Calculated properties

PBEsol with a finer k-mesh on r²SCAN+rVV10 geometries predicts that the Mo(110)/wz-Al<sub>0.67</sub>Sc<sub>0.33</sub>N(0001)/Mo(110) heterostructure under short-circuit conditions (8 cation planes thick, ordered alloy with zigzag chains of the rarer cation, bcc Mo strained to fit the film, single domain, with 1/3 O added for each outermost cation at its top interface, at the top electrode) (remark: the same calculation in r2SCAN+rVV10 missed its lab check; an interface reacted; includes any change in the interface's bonding) has a switching-induced shift of the electron injection barrier (P away from minus toward the electrode) of 0.13 eV.

HISS predicts that Au<sub>Zn</sub> in sphalerite zinc monoselenide (net spin 2 μB at charge +1 and 1 μB at charge 0) (remark: this method missed its lab check) has a (+/0) CTL above the VBM of 0.20 eV and a (+/0) CTL below the CBM of 2.66 eV.

optB86b-vdW on r²SCAN geometries gives Rh<sub>Si</sub> in cubic trinickel silicide [Pm-3m] (rich limits set by the pure elements or spontaneous vacancies, ignoring other compounds) (remark: not checked against measurements) a heat of solution of bulk rhodium at the Ni-rich limit of 1.12 eV and a heat of solution of bulk rhodium at the Si-rich limit of 2.92 eV.

DFT-HSE06 gives a nearest-neighbor C<sub>Al</sub>–C<sub>O</sub> pair in α-aluminum(III) oxide [R-3c] (in its lowest form at each charge) (remark: not checked against measurements) a (0/-) CTL above the VBM of 3.52 eV, a shift per unit pressure of the (0/-1) defect level measured from the valence band edge, E<sub>T</sub> − E<sub>V</sub> of 2 meV/GPa and a pressure coefficient of the energy separation from the (0/-1) level up to the CBM of 50 meV/GPa.